Simulation summary

r2SCAN run on BaCdGa4O8 [Imm2] finished: G = 40 GPa, E-modulus = 107 GPa
r2SCAN+rVV10 run on LiGeNbO₅ [Pnma, #62] finished: G = 52 GPa, E-modulus = 134 GPa
PBEsol run on Sc₇Al₃ [Immm, #71] finished: G = 25 GPa, E-modulus = 66 GPa
r2SCAN run on marcasite lithium superoxide [Pnnm, #58] finished: G = 38 GPa, E-modulus = 93 GPa
r2SCAN run on γ-zinc orthophosphate finished: G = 30 GPa, E-modulus = 80 GPa
r2SCAN run on In₃Se₄ [P3̄m1, #164] finished: G = 11 GPa, E-modulus = 29 GPa
r2SCAN run on Sr₆N₃ClF₂ [P3̄m1, #164] finished: G = 36 GPa, E-modulus = 89 GPa
r2SCAN run on Sc4AgZn3 [R-3m] finished: G = 45 GPa, E-modulus = 114 GPa
r2SCAN run on iron monoboride [Cmcm, #63] finished: G = 180 GPa, E-modulus = 437 GPa; vs experiment: FeB (Pnma): Young's modulus = 343 GPa (298 K)
r2SCAN+rVV10 run on BaPb₂Bi₂ [I4/mmm, #139] finished: G = 13 GPa, E-modulus = 34 GPa
r2SCAN run on BaCa₂Y₆O₁₂ [P6̄, #174] finished: G = 66 GPa, E-modulus = 168 GPa
r2SCAN run on LiMgAg₄ [C2/m, #12] finished: G = 19 GPa, E-modulus = 51 GPa
r2SCAN run on Zr₃Al₂N [P4₁32, #213] finished: G = 92 GPa, E-modulus = 229 GPa
r2SCAN+rVV10 run on Ga2GeS [I-42d] finished: G = 39 GPa, E-modulus = 97 GPa
r2SCAN run on Pr₃Pd₂Ge₃ [Cmcm, #63] finished: G = 40 GPa, E-modulus = 102 GPa
r2SCAN run on Co13Ni16 [I-43m] finished: G = 65 GPa, E-modulus = 177 GPa